{"formula": "intermetallic LiAuAl2", "sg": "No. 216", "xc": "DFT (r2SCAN)", "formation energy [eV per atom]": -0.29}
{"formula": "TlYS2", "sg": "P-3m1", "xc": "DFT (r2SCAN)", "formation energy [eV per atom]": -1.70}
{"formula": "intermetallic MgCu3", "sg": "No. 194", "xc": "DFT (r2SCAN)", "formation energy [eV per atom]": -0.04}
{"formula": "grossular (Ca3Al2Si3O12)", "xc": "DFT (r2SCAN)", "formation energy [eV per atom]": -3.31, "measured": "formation enthalpy -6632.9 kJ/mol, or -3.4373 eV/atom (grossular, 298 K)"}
{"formula": "ZnBe5O6", "sg": "P31m", "xc": "DFT (r2SCAN)", "formation energy [eV per atom]": -2.71}
{"formula": "tantalum boride (Ta16B15)", "sg": "No. 63", "xc": "DFT (r2SCAN)", "formation energy [eV per atom]": -0.86}
{"formula": "thorium iron hydride (Th4Fe3H22)", "sg": "No. 215", "xc": "DFT (r2SCAN)", "formation energy [eV per atom]": -0.37}
{"formula": "ZrSi2O6", "sg": "No. 162", "xc": "DFT (r2SCAN)", "formation energy [eV per atom]": -3.18}